Computed values

Within r²SCAN, Mo-Ti-Nb glass (16 at.% Ti and 12 at.% Nb, balance Mo) (remark: a learned potential made the glass; some cells are partly ordered; this method failed its lab check) is found to have a total thermal conductivity at 600 K of 14.4 W/(m·K).
Within r²SCAN, Zr-Nb glass (21 at.% Nb, balance Zr) (remark: a learned potential made the glass; some cells are partly ordered; this method failed its lab check) is found to have a total thermal conductivity at 100 K of 2.31 W/(m·K), a total thermal conductivity at 150 K of 3.27 W/(m·K), a total thermal conductivity at 200 K of 4.19 W/(m·K), a total thermal conductivity at 250 K of 5.11 W/(m·K), a total thermal conductivity at 400 K of 7.90 W/(m·K) and a total thermal conductivity at 500 K of 9.78 W/(m·K).
Within r²SCAN, amorphous Cu63N16Ti14Ni7 (remark: a learned potential made the glass; the alloy has partly unmixed; some cells are partly ordered; this method failed its lab check) is found to have a total thermal conductivity at 100 K of 2.47 W/(m·K), a total thermal conductivity at 150 K of 3.54 W/(m·K), a total thermal conductivity at 200 K of 4.54 W/(m·K), a total thermal conductivity at 250 K of 5.51 W/(m·K), a total thermal conductivity at 400 K of 8.34 W/(m·K) and a total thermal conductivity at 500 K of 10.2 W/(m·K).
Within r²SCAN, Zr-Ti-B glass (16 at.% Ti and 7 at.% B, balance Zr) (remark: a learned potential made the glass; some cells are partly ordered; this method failed its lab check) is found to have a total thermal conductivity at 100 K of 2.04 W/(m·K), a total thermal conductivity at 150 K of 2.87 W/(m·K), a total thermal conductivity at 200 K of 3.67 W/(m·K), a total thermal conductivity at 250 K of 4.47 W/(m·K), a total thermal conductivity at 400 K of 6.88 W/(m·K) and a total thermal conductivity at 500 K of 8.49 W/(m·K).
Within r²SCAN, Mg-Cu-P glass (23 at.% Cu and 21 at.% P, balance Mg) (remark: a learned potential made the glass; the alloy has partly unmixed; this method failed its lab check) is found to have a total thermal conductivity at 100 K of 1.06 W/(m·K), a total thermal conductivity at 150 K of 1.47 W/(m·K), a total thermal conductivity at 200 K of 1.83 W/(m·K), a total thermal conductivity at 250 K of 2.15 W/(m·K), a total thermal conductivity at 400 K of 3.10 W/(m·K) and a total thermal conductivity at 500 K of 3.74 W/(m·K).
W-Zr glass (24 at.% Zr, balance W) was studied in r²SCAN (remark: a learned potential made the glass; some cells are partly ordered; this method failed its lab check), where its total thermal conductivity at 600 K equals 10.8 W/(m·K).
Within r²SCAN, Zr-Si glass (38 at.% Si, balance Zr) (remark: a learned potential made the glass; this method failed its lab check) is found to have a total thermal conductivity at 100 K of 1.51 W/(m·K), a total thermal conductivity at 150 K of 2.13 W/(m·K), a total thermal conductivity at 200 K of 2.73 W/(m·K), a total thermal conductivity at 250 K of 3.31 W/(m·K), a total thermal conductivity at 400 K of 5.05 W/(m·K) and a total thermal conductivity at 500 K of 6.22 W/(m·K).
Within r²SCAN, W-Y-Al-Ta glass (20 at.% Y, 17 at.% Al and 12 at.% Ta, balance W) (remark: a learned potential made the glass; some cells are partly ordered; this method failed its lab check) is found to have a total thermal conductivity at 600 K of 8.48 W/(m·K).
Within r²SCAN, W-Al-B-Zr glass (14 at.% Al, 12 at.% B and 6 at.% Zr, balance W) (remark: a learned potential made the glass; this method failed its lab check) is found to have a total thermal conductivity at 100 K of 1.82 W/(m·K), a total thermal conductivity at 150 K of 2.55 W/(m·K), a total thermal conductivity at 200 K of 3.25 W/(m·K), a total thermal conductivity at 250 K of 3.96 W/(m·K), a total thermal conductivity at 400 K of 6.15 W/(m·K) and a total thermal conductivity at 500 K of 7.64 W/(m·K).
Ni-Ti-Hf glass (27 at.% Ti and 19 at.% Hf, balance Ni) was studied in r²SCAN (remark: a learned potential made the glass; this method failed its lab check), where its total thermal conductivity at 100 K equals 1.71 W/(m·K), its total thermal conductivity at 150 K equals 2.39 W/(m·K), its total thermal conductivity at 200 K equals 3.04 W/(m·K), its total thermal conductivity at 250 K equals 3.67 W/(m·K), its total thermal conductivity at 400 K equals 5.57 W/(m·K) and its total thermal conductivity at 500 K equals 6.86 W/(m·K).
Within r²SCAN, W-Si glass (33 at.% Si, balance W) (remark: a learned potential made the glass; this method failed its lab check) is found to have a total thermal conductivity at 600 K of 8.97 W/(m·K).
Within r²SCAN, Ni-Hf-Al glass (35 at.% Hf and 13 at.% Al, balance Ni) (remark: a learned potential made the glass; some cells are partly ordered; this method failed its lab check) is found to have a total thermal conductivity at 100 K of 1.81 W/(m·K), a total thermal conductivity at 150 K of 2.54 W/(m·K), a total thermal conductivity at 200 K of 3.25 W/(m·K), a total thermal conductivity at 250 K of 3.94 W/(m·K), a total thermal conductivity at 400 K of 5.99 W/(m·K) and a total thermal conductivity at 500 K of 7.36 W/(m·K).
Within r²SCAN, amorphous Ni44Pt31P25 (remark: a learned potential made the glass; this method failed its lab check) is found to have a total thermal conductivity at 100 K of 2.11 W/(m·K), a total thermal conductivity at 150 K of 3.01 W/(m·K), a total thermal conductivity at 200 K of 3.85 W/(m·K), a total thermal conductivity at 250 K of 4.67 W/(m·K), a total thermal conductivity at 400 K of 7.04 W/(m·K) and a total thermal conductivity at 500 K of 8.65 W/(m·K).
amorphous W54Ta38Ir8 was studied in r²SCAN (remark: a learned potential made the glass; some cells are partly ordered; this method failed its lab check), where its total thermal conductivity at 600 K equals 11.0 W/(m·K).
amorphous Ni-P-Si-Cu (23 at.% P, 18 at.% Si and 14 at.% Cu, balance Ni) was studied in r²SCAN (remark: a learned potential made the glass; this method failed its lab check), where its total thermal conductivity at 600 K equals 8.68 W/(m·K).
Pd-Si-Cu glass (14 at.% Si and 5 at.% Cu, balance Pd) was studied in r²SCAN (remark: a learned potential made the glass; this method failed its lab check), where its total thermal conductivity at 100 K equals 3.52 W/(m·K), its total thermal conductivity at 150 K equals 5.05 W/(m·K), its total thermal conductivity at 200 K equals 6.50 W/(m·K), its total thermal conductivity at 250 K equals 7.92 W/(m·K), its total thermal conductivity at 400 K equals 12.1 W/(m·K) and its total thermal conductivity at 500 K equals 14.8 W/(m·K).
Within r²SCAN, amorphous Ti₃Si₂ (remark: a learned potential made the glass; this method failed its lab check) is found to have a total thermal conductivity at 100 K of 1.67 W/(m·K), a total thermal conductivity at 150 K of 2.39 W/(m·K), a total thermal conductivity at 200 K of 3.04 W/(m·K), a total thermal conductivity at 250 K of 3.66 W/(m·K), a total thermal conductivity at 400 K of 5.47 W/(m·K) and a total thermal conductivity at 500 K of 6.67 W/(m·K).
Within r²SCAN, Ti-Al-Nb glass (27 at.% Al and 18 at.% Nb, balance Ti) (remark: a learned potential made the glass; some cells are partly ordered; this method failed its lab check) is found to have a total thermal conductivity at 100 K of 1.82 W/(m·K), a total thermal conductivity at 150 K of 2.58 W/(m·K), a total thermal conductivity at 200 K of 3.29 W/(m·K), a total thermal conductivity at 250 K of 3.98 W/(m·K), a total thermal conductivity at 400 K of 6.07 W/(m·K) and a total thermal conductivity at 500 K of 7.47 W/(m·K).
Within r²SCAN, amorphous Ni64B36 (remark: a learned potential made the glass; this method failed its lab check) is found to have a total thermal conductivity at 100 K of 2.28 W/(m·K), a total thermal conductivity at 150 K of 3.28 W/(m·K), a total thermal conductivity at 200 K of 4.23 W/(m·K), a total thermal conductivity at 250 K of 5.16 W/(m·K), a total thermal conductivity at 400 K of 7.87 W/(m·K) and a total thermal conductivity at 500 K of 9.64 W/(m·K).
NbNiTiZr glass was studied in r²SCAN (remark: a learned potential made the glass; this method failed its lab check), where its total thermal conductivity at 600 K equals 10.9 W/(m·K).
Within r²SCAN, amorphous Zr-N-Ta-B (35 at.% N, 10 at.% Ta and 5 at.% B, balance Zr) (remark: a learned potential made the glass; some cells are partly ordered; this method failed its lab check) is found to have a total thermal conductivity at 600 K of 6.07 W/(m·K).
Within r²SCAN, Ni-Ir-P glass (28 at.% Ir and 9 at.% P, balance Ni) (remark: a learned potential made the glass; some cells are partly ordered; this method failed its lab check) is found to have a total thermal conductivity at 100 K of 2.94 W/(m·K), a total thermal conductivity at 150 K of 4.26 W/(m·K), a total thermal conductivity at 200 K of 5.53 W/(m·K), a total thermal conductivity at 250 K of 6.79 W/(m·K), a total thermal conductivity at 400 K of 10.5 W/(m·K) and a total thermal conductivity at 500 K of 13.0 W/(m·K).
Within r²SCAN, Zr-B-Ti glass (25 at.% B and 16 at.% Ti, balance Zr) (remark: a learned potential made the glass; this method failed its lab check) is found to have a total thermal conductivity at 600 K of 8.65 W/(m·K).
Within r²SCAN, amorphous Ti65P18Al17 (remark: a learned potential made the glass; this method failed its lab check) is found to have a total thermal conductivity at 600 K of 8.02 W/(m·K).
Within r²SCAN, Zr-Si glass (36 at.% Si, balance Zr) (remark: a learned potential made the glass; this method failed its lab check) is found to have a total thermal conductivity at 600 K of 7.57 W/(m·K).
Ta-Mo-Ni glass (19 at.% Mo and 5 at.% Ni, balance Ta) was studied in r²SCAN (remark: a learned potential made the glass; some cells are partly ordered; this method failed its lab check), where its total thermal conductivity at 100 K equals 2.15 W/(m·K), its total thermal conductivity at 150 K equals 3.06 W/(m·K), its total thermal conductivity at 200 K equals 3.95 W/(m·K), its total thermal conductivity at 250 K equals 4.83 W/(m·K), its total thermal conductivity at 400 K equals 7.50 W/(m·K) and its total thermal conductivity at 500 K equals 9.30 W/(m·K).
Within r²SCAN, Zr-Ni-Cu-Si glass (21 at.% Ni, 17 at.% Cu and 8 at.% Si, balance Zr) (remark: a learned potential made the glass; this method failed its lab check) is found to have a total thermal conductivity at 100 K of 1.80 W/(m·K), a total thermal conductivity at 150 K of 2.52 W/(m·K), a total thermal conductivity at 200 K of 3.20 W/(m·K), a total thermal conductivity at 250 K of 3.88 W/(m·K), a total thermal conductivity at 400 K of 5.88 W/(m·K) and a total thermal conductivity at 500 K of 7.22 W/(m·K).
amorphous B-Mo-W-Si (34 at.% Mo, 16 at.% W and 10 at.% Si, balance B) was studied in r²SCAN (remark: a learned potential made the glass; this method failed its lab check), where its total thermal conductivity at 600 K equals 9.32 W/(m·K).
Within r²SCAN, Mo-Si glass (23 at.% Si, balance Mo) (remark: a learned potential made the glass; this method failed its lab check) is found to have a total thermal conductivity at 100 K of 2.26 W/(m·K), a total thermal conductivity at 150 K of 3.24 W/(m·K), a total thermal conductivity at 200 K of 4.18 W/(m·K), a total thermal conductivity at 250 K of 5.11 W/(m·K), a total thermal conductivity at 400 K of 7.90 W/(m·K) and a total thermal conductivity at 500 K of 9.78 W/(m·K).
Within r²SCAN, Mo-Ta-Si glass (26 at.% Ta and 22 at.% Si, balance Mo) (remark: a learned potential made the glass; this method failed its lab check) is found to have a total thermal conductivity at 600 K of 10.1 W/(m·K).
Within r²SCAN, amorphous W₃SiN (remark: a learned potential made the glass; this method failed its lab check) is found to have a total thermal conductivity at 600 K of 7.31 W/(m·K).
Within r²SCAN, amorphous Zr-N-Al (31 at.% N and 19 at.% Al, balance Zr) (remark: a learned potential made the glass; this method failed its lab check) is found to have a total thermal conductivity at 600 K of 5.84 W/(m·K).